Simulation summary

| crystal | case | functional | remark | harmonic vibrational wavenumber ν̃ [cm⁻¹] | ω_harm (D in place of H) [cm⁻¹] |
|---|---|---|---|---|---|
| α-cristobalite SiO2(101) with 4.9 single silanols per nm² | band of the free O-H stretch of weakly hydrogen-bonded OH2 bonded to Y (one mode per cell) at the reacting site after the step Y-O-H* + HfCl4 → Y-O-HfCl3* + HCl (earlier: YCp3 binds at O-H and loses Cp as CpH, then H2O replaces the grafted group's Cp with OH, releasing CpH (twice)), 1.6 nm² cell | r²SCAN+rVV10 | such values missed their lab check in r2SCAN+rVV10; one OH had gained or lost an atom beforehand, which the equation doesn't show; the product may have lower forms | 3775 | 2758 |